Simulation summary

Crystal & Space group & Method & Result \\
\hline
CrSe6Sn3 & R3, No. 146 & r²SCAN+rVV10 & Cr atomic magnetic moment μ(Cr) 2.82 Bohr magnetons \\
TlSrPuBr6 & P-31c & r²SCAN+rVV10 & J_s 0.17 T \\
C8H8B2F4 & P21/c, No. 14 & r²SCAN+rVV10 & second-order elastic constant C46 -1.6 GPa \\
AlCu2Zn6 & C2/m, No. 12 & r2SCAN & CIELAB lightness L* 86; CIELAB a* 3; CIELAB b* -2; CIE 1976 a,b chroma 3 \\
PrZn3 & Pnma, No. 62 & r2SCAN & formation energy from the elements -0.36 eV atom⁻¹ \\
BaO6SbSrY & F-43m, No. 216 & r²SCAN shifted to the HSE06 gap & direct optical absorption onset E_onset at 10 μm⁻¹ 6.91 eV; absorption coefficient at 589 nm from direct transitions 0.00 per μm; theoretical maximum power conversion efficiency of a 0.5 μm thick solar cell from direct absorption 0.0 % \\
NbNi8 & I4/mmm, No. 139 & r2SCAN & fractional change in magnetic moment per fractional change in volume 2.37; bulk modulus 221 GPa \\
Ta2WAu & Cmmm & r2SCAN & hyperbolic spectral bandwidth Δ(ħω) 0.00 eV; ⟨ε_2^inter⟩ (800–2500 nm) 44 \\